amorphous In-Ga-Zn oxide (In:Ga:Zn = 3:2:1), O atom (neighbours Ga at 1.90 Å (which has 3 O), Ga at 1.90 Å (4 O), In at 2.18 Å (5 O), In at 2.53 Å (6 O); 3.23 Å from the defect) at an O vacancy with one H 3.4 Å away (charge 0; as H on metal; the missing O was bonded to 1 Ga and 3 Zn; the metals nearest to the vacant site are Zn at 1.7 Å, Ga at 1.8 Å, Zn at 2.0 Å, In at 3.2 Å and Ga at 3.5 Å)
functional: HSE06 on r2SCAN geometries
remark: a learned potential made the glass; this form is never the stable one in HSE06
s-orbital spin population in the atom's PAW sphere: 0.004 electrons
np↑ − np↓ within the atomic PAW sphere: 0.061 electrons

amorphous In-Ga oxide (In:Ga = 1:2), O atom (neighbours Ga at 1.86 Å (which has 3 O), Ga at 1.86 Å (5 O), In at 2.17 Å (5 O); 2.96 Å from the defect) at an O vacancy with one H 2.5 Å away (charge 0; as H on metal; the missing O was bonded to 1 In and 3 Ga; the metals nearest to the vacant site are Ga at 1.8 Å, Ga at 2.0 Å, Ga at 2.3 Å, In at 2.6 Å and Ga at 3.2 Å)
functional: r²SCAN
remark: a learned potential made the glass; this form is never the stable one in HSE06
s-orbital spin population in the atom's PAW sphere: 0.005 electrons
np↑ − np↓ within the atomic PAW sphere: 0.033 electrons

a-InGaZnO4 (low density, 4.75 g/cc), O atom (neighbours Zn at 2.01 Å (which has 4 O), In at 2.07 Å (6 O), In at 2.16 Å (4 O); 3.63 Å from the defect) at an O vacancy holding one H (charge 0; as H on metal; the missing O was bonded to 3 In; nearest metals In at 2.3 Å, In at 2.3 Å, In at 3.0 Å, Zn at 3.2 Å and Ga at 3.2 Å)
functional: HSE06 on r2SCAN geometries
remark: a learned potential made the glass; this form is never the stable one in HSE06
s-orbital spin population in the atom's PAW sphere: 0.009 electrons
np↑ − np↓ within the atomic PAW sphere: 0.086 electrons

amorphous oxide with a metal composition of In:Ga:Zn = 1:3:2, O atom (neighbours Ga at 1.83 Å (which has 4 O), Zn at 1.97 Å (4 O), In at 2.10 Å (4 O); 3.11 Å from the defect) at an O vacancy holding one H (charge 0; as H on metal; the missing O was bonded to 1 In and 2 Ga; nearest metals Ga at 1.8 Å, Ga at 2.0 Å, In at 2.4 Å, Zn at 3.3 Å and In at 3.6 Å)
functional: r²SCAN
remark: a learned potential made the glass; this form is never the stable one in HSE06
s-orbital spin population in the atom's PAW sphere: 0.008 electrons
np↑ − np↓ within the atomic PAW sphere: 0.061 electrons

amorphous oxide with a metal composition of In:Ga:Zn = 2:1:1, H atom (neighbours Ga at 1.70 Å (which has 4 O), In at 2.04 Å (2 O); nearest O at 2.54 and 2.68 Å) at an O vacancy holding one H (charge 0; as H on metal; the missing O was bonded to 1 In, 1 Ga and 1 Zn; nearest metals Ga at 1.7 Å, Zn at 1.9 Å, In at 2.5 Å, In at 3.7 Å and In at 3.9 Å)
functional: r²SCAN
remark: a learned potential made the glass; it may ionize in a larger cell; this form is never the stable one in HSE06
s-orbital spin population in the atom's PAW sphere: 0.020 electrons

amorphous In-Ga-Zn oxide (In:Ga:Zn = 1:3:6), O atom (neighbours Ga at 1.95 Å (which has 4 O), Zn at 2.02 Å (5 O), Zn at 2.11 Å (4 O), Zn at 2.24 Å (4 O); 1.94 Å from the defect) at an O vacancy holding one H (charge 0; as H on metal; the missing O was bonded to 1 Ga and 3 Zn; nearest metals Zn at 1.5 Å, Ga at 2.0 Å, Zn at 2.5 Å, Ga at 3.1 Å and Zn at 3.1 Å)
functional: r²SCAN
remark: a learned potential made the glass; this form is never the stable one in HSE06
s-orbital spin population in the atom's PAW sphere: 0.008 electrons
np↑ − np↓ within the atomic PAW sphere: 0.124 electrons

amorphous oxide with a metal composition of In:Ga:Zn = 1:1:2, O atom (neighbours Zn at 1.98 Å (which has 5 O), Zn at 2.03 Å (3 O), Ga at 2.05 Å (5 O), In at 2.09 Å (4 O); 2.38 Å from the defect) at an O vacancy with one H 4.7 Å away (charge 0; as H on metal; the missing O was bonded to 1 In and 2 Zn; the metals nearest to the vacant site are In at 1.6 Å, Zn at 2.2 Å, Zn at 2.4 Å, Zn at 3.1 Å and Ga at 3.4 Å)
functional: r²SCAN
remark: a learned potential made the glass; it may ionize in a larger cell; this form is never the stable one in HSE06
s-orbital spin population in the atom's PAW sphere: 0.005 electrons
np↑ − np↓ within the atomic PAW sphere: 0.080 electrons